First-principles data

crystal	symmetry	system	functional	remark	result
cubic ScZr3	Pm-3m, No. 221	-	r2SCAN+rVV10	-	density 5.71 g/cm³; energy above competing phases 81 meV/atom; cohesive energy 5.47 eV/atom; states at Fermi level 1.48 per eV per atom
Fe3Pd4	C2/m	-	r²SCAN	-	elongation of the equilibrium shape 1.02; flatness of the equilibrium shape 1; share of the equilibrium shape on its main form of face 29 %; mean surface energy of the equilibrium shape 1.748 J/m²; formation energy of a 5 nm particle 0.088 eV per atom; sphericity of the equilibrium shape 0.94
triclinic In4Sn3O12	P-1, No. 2	hydrogen interstitial (H_i)	the study of a defect (r2SCAN, against HSE06's band edges)	-	defect's formation energy in mid-gap, under the growth that favours it -0.60 eV
monoclinic CaTe2O5	P2_1/c, No. 14	-	HSE	-	calculated least direct gap 4.96 eV; calculated band gap with spin-orbit coupling 4.84 eV; density 4.45 g/cm³; energy above competing phases -19 meV/atom
CsCl-type ScAl	-	-	r²SCAN	-	density 3.12 g/cm³; energy above competing phases 6 meV/atom; cohesive energy 4.28 eV/atom; states at Fermi level 0.36 per eV per atom
Nb2Ge	Pnma	-	r²SCAN	-	energy of formation -0.51 eV/atom
tetragonal BaZnBiAs	I4/mmm, No. 139	(102) surface	r2SCAN+rVV10	-	surface energy 0.67 J/m2
cubic Hf2RuOs	Fm-3m, No. 225	-	r²SCAN	-	energy of formation -0.82 eV/atom
rhombohedral Hf6Al7	R-3m, No. 166	-	r²SCAN	-	density 8.86 g/cm³; energy above competing phases -13 meV/atom; cohesive energy 5.36 eV/atom; states at Fermi level 0.39 per eV per atom
tetragonal Mn2RuGe	I-4m2, No. 119	-	r²SCAN	-	volume 13.6 Å³/atom
monoclinic CrZrVTe4	Cm, No. 8	-	r²SCAN	-	calculated band gap 0.00 eV
monoclinic zirconia	-	-	r2SCAN's bands and phonons, by Fröhlich's formula	-	Fröhlich coupling α of the more strongly coupled carrier, with r2SCAN's phonons 3.6
rhombohedral Li24FeNb7O32	R3m, No. 160	-	r²SCAN	-	energy of formation -2.53 eV/atom
tetragonal Fe3Rh4Ge	P4/mmm, No. 123	-	r²SCAN	-	density 10.15 g/cm³; energy above competing phases 20 meV/atom; cohesive energy 5.25 eV/atom; states at Fermi level 0.37 per eV per atom
orthorhombic strontium orthostannate (Sr2SnO4)	Pbam, No. 55	(111) surface	r²SCAN	-	surface energy 0.80 J/m2
orthorhombic Ba2Ta2O7	Cmcm, No. 63	-	r2SCAN+rVV10	-	density 7.77 g/cm³; energy above competing phases 20 meV/atom; cohesive energy 7.08 eV/atom
orthorhombic CuCd2InS4	Pmn2_1, No. 31	-	r²SCAN	-	net moment 0.00 μB/atom
tetragonal Sc5SiTe4	I4/m, No. 87	(001) surface	r²SCAN	on (001), next to Sc and Si	barrier to splitting adsorbed H2 in r2SCAN 0.62 eV; barrier to splitting gaseous H2 in r2SCAN 0.41 eV; energy of H2's fragments side by side in r2SCAN 0.12 eV; transition-state energy for splitting H2 in r2SCAN 0.41 eV
Mg4CdTe5	P3m1	interstitial Ag	r2SCAN+rVV10	-	volume that one added Ag atom takes up 9.5 Å³; change of the cell's net moment with one Ag atom added 0.00 μB
In4Sb3As	P-43m	(210) surface	r2SCAN+rVV10	-	surface energy 0.70 J/m2
monoclinic Mn2Fe3Al4	C2/m, No. 12	-	r²SCAN	-	volume 12.9 Å³/atom
cubic NaEuOsH6	F-43m, No. 216	-	r²SCAN	-	elongation of the equilibrium shape 1; flatness of the equilibrium shape 1; share of the equilibrium shape on its main form of face 100 %; mean surface energy of the equilibrium shape 0.431 J/m²; formation energy of a 5 nm particle -0.394 eV per atom; sphericity of the equilibrium shape 0.85
hexagonal La2Si3O9	P6_3/m, No. 176	-	PBEsol, at the ground state's structure	-	estimated depth of Ce³⁺'s 5d level below the conduction band 0.64 eV
tetragonal ordered Mg0.5Hg0.5S	P-4m2, No. 115	(001) surface	r2SCAN+rVV10	may be polar	surface energy 1.70 J/m2